DFT results

| Crystal | Symmetry | Method | Remark | Energy of mixing from AgGaS2 and AgGaO2 in the I-42d structure [meV/atom] |
|---|---|---|---|---|
| AgGaSO | I212121 | GGA-PBEsol | - | 13.05 |
| Ag2Ga2SO3 | C2 | HSE | doubtful: the cell and its end members may not have kept one structure | 10.08 |